Computed values

Compound & Case & Theory & Remark & Segregation energy for the energetically preferred site, interstitial solute in bulk CoSi as reference (negative = stable segregation) [eV] \\
\hline
oxygen interstitial at the coincident-site interface joining B20 CoSi(001) to the N-terminated TiN(111) face & one solute atom per 1.15 nm², with TiN strained 1.5% and -2.4% to fit a 6:15 surface-cell match at 0° rotation & r²SCAN & not checked against measurements; an idealized interface, with no sites tried inside the TiN; may not be fully relaxed; the host has moments that may be an artifact; the interface was relaxed in a higher electronic state & -3.32 \\
interstitial B at the coincidence interface of B20 CoSi(001) with O-terminated α-quartz SiO2(0001) & one solute atom per 1.54 nm², with SiO2 strained 2.9% and 1.8% to fit a 8:7 surface-cell match at 0° rotation & RPBE & not checked against measurements; an idealized interface, with no sites tried inside the SiO2; the partner has distorted; the host has moments that may be an artifact; the interface was relaxed in a higher electronic state & -3.33 \\